Computed values

Ta₄CrMn (Amm2) | DFT-r2SCAN | ρ 14.68 g/cm3 | ⟨dNN⟩ 2.648 Å | lattice parameter along the a axis 3.126 Å | unit-cell parameter b 4.515 Å | c-axis length 13.31 Å | Cr–neighbour distance averaged over the 8 closest atoms 2.711 Å
Au₈AgZn₆, (0001) thin film, around 11 Å in thickness, indices relative to the ordered structure's axes, outermost Au exchanged for Cu | DFT-r2SCAN (remark: doubtful: the k-mesh, or the interpolation on it, may be too coarse) | vacuum work function 4.55 eV
Ag6GeSO8 (I41/amd) | r2SCAN+rVV10 | computed largest eigenvalue gap in the neighborhood of the Fermi level 0.623 eV | computed highest occupied to lowest unoccupied eigenvalue gap 0.028 eV
Y₂CuSe (Cmcm), (100) facet, film thickness 7.7 Å | DFT-r2SCAN | ⟨dNN⟩ 2.773 Å | slab thickness d between the centres of the outermost atoms 6.626 Å | shortest nearest-neighbor distance 2.632 Å
ZrTiSe₄ (P2/m), indium on the titanium site, 1-in-4 replacement | r2SCAN+D3(BJ) | DOS within ~0.4 eV of EF 0.245 states/eV per atom
BaGeAs (P6̄m2), (112̄0) facet, film thickness 18.3 Å | optB88-vdW | DOS within ~0.2 eV of EF 0.265 states/eV per atom
Ti3NbGe5Si3 (P2) | v2-sregTM | DOS within ~0.4 eV of EF 0.313 states/eV per atom
In₄Ga₃P₂As₅ (R3m), neutral vacancy on the arsenic sublattice (site 1 of 5), periodic cell with 42 atoms | DFT-HSE06 (remark: doubtful) | net magnetic moment of the simulation cell (spin only) 0.500 μB | highest spin magnetic moment among all atomic sites 0.075 μB